According to DFT-LDA, the (11-20) surface of La2NiZnO6 (R-3) (5.5 Å film) has a CBM depth below vacuum of 6.0 eV.
According to r2SCAN+SOC, C substituting for As in Al4N2PAs (P3m1) (1 in 4) has a substitutional energy of -0.6 eV.
According to HSE12, the (1 0 0) facet of PtTe₅ (Cmmm, no. 65) (slab thickness = 8.2 Å) (remark: doubtful) has a workfunction of 4.9 eV.
At the HSE03 level, the (1 1 0) facet of Fe₅PtPd₃Ni (P4mm, no. 99) (slab thickness = 3.7 Å) (remark: doubtful: it includes the strain energy of another functional's geometry) shows an E_surf of 1.7 J m⁻².
According to hybrid DFT (HSE06), the (110) surface of LaZn4 (Cmcm) (15.9 Å film) has a workfunction of 3.5 eV.
According to AM05, the (1 1 0) facet of ScPd₅Zn₄ (P4/mmm, no. 123) (slab thickness = 9.0 Å) (remark: doubtful: it includes the strain energy of another functional's geometry) has an E_surf of 1.4 J m⁻².
At the DFT (r2SCAN) level, a substitutional cobalt impurity at the silicon site (CoSi) (6-fold site) in benitoite-type BaSi₄O₉ (1 of 8 replaced) shows a M_tot per cell of 5 μ_B and a maximum spin magnetic moment on a single atom of 3.374 μ_B.
At the CHGNet 0.3.0 (machine-learned potential) level, the (1 1 0) facet of NiVO₄ (C2/m, no. 12) (slab thickness = 10.5 Å) shows an E_surf of 0.3 J m⁻².
According to r2SCAN+D3(BJ)-ATM, the (1 1 0) facet of MgScZrIr (F4̄3m, no. 216) (slab thickness = 9.4 Å) has a workfunction of 4.0 eV.
At the DFT-LDA level, the (0001) surface of Mn3C2 (R-3c) (8.8 Å film) (remark: doubtful: it includes the strain energy of another functional's geometry) shows an E_surf of 3.2 J m⁻².
At the r2SCAN+SOC level, the (112̄0) facet of Ag₆Al (R3̄, no. 148) (slab thickness = 11.3 Å) (remark: doubtful: it includes the strain energy of another functional's geometry) shows an E_surf of 1.1 J m⁻².
At the DFT (r2SCAN) level, a neutral Al vacancy (site 1 of 3) in InAl3PAs3 (P3m1) (32-atom cell) (remark: doubtful: the moment doesn't fit the electron count, so bands are partly filled on this k-mesh) shows a calculated largest spacing between adjacent energy levels near the Fermi level of 1.179 eV and a calculated energy gap between occupied and unoccupied states of 0.000 eV.